Calculated properties

r2SCAN on HSE06 geometries predicts that Vac_{Si}-Se_{Si} in c-silicon (charge +1, spin 1/2, about Cs symmetry, nucleus: Si with 3 Si at 2.34 Å, with the most spin) has a net spin on the atom (in its Voronoi cell) of 0.523 electrons. r2SCAN on HSE06 geometries predicts that H_{i}-Si_{N} in beta-silicon nitride (charge +1, spin 1/2, on the N site with 3 Si at a mean 1.74 Å, about Cs symmetry, nucleus: Si with 4 N at 1.70 to 1.83 Å, 4.62 Å from the atom with the most spin) (remark: this charge is never the stable one) has a net spin on the atom (in its Voronoi cell) of 0.008 electrons.